First-principles data

Q: What does r2SCAN meta-GGA give for a (110)-oriented surface of nickel silicide (Ni₃Si) (No. 223) (ISPIN = 1)?
A: The specific surface energy is 1.65 J/m2.

Task: estimate the r²SCAN+rVV10 result for a (331)-oriented surface of indium bismuth arsenide (In₄Bi₃As) (No. 215).
Answer: specific surface energy 0.54 J/m2

Q: What does r2SCAN meta-GGA give for a (010)-oriented surface of manganese cobalt aluminum boride (Mn₂CoAl₂B₂) (No. 65)?
A: The specific surface energy is 1.90 J/m2.

Q: What does r2SCAN meta-GGA give for a (112̄0)-oriented surface of platinum gold boride (Pt₃AuB) (No. 189)?
A: The specific surface energy is 1.37 J/m2.